Task: estimate the PET-OMat-S (machine-learned potential) result for tetragonal Cu₃InPd₂ in P4/mmm, no. 123.
Answer: lowest optical phonon at the zone centre (negative if imaginary) 86.43 cm⁻¹

Q: What does r²SCAN-L give for tetragonal CuZr₃ in P4/mmm, no. 123?
A: The density of states within about 0.2 eV of the Fermi level is 0.865 states/eV per atom.

Task: estimate the PET-MAD-S 1.6 (machine-learned potential) result for tetragonal La₂SrS₂F₄ in I4/mmm, no. 139 (under biaxial strain of -0.5% in the (001) plane).
Answer: energy relative to the unstrained cell 0.414 meV/atom and mean in-plane stress, positive in tension -0.742 GPa

Q: What does HSE06 give for CsHS in R3m?
A: The calculated band gap is 4.23 eV.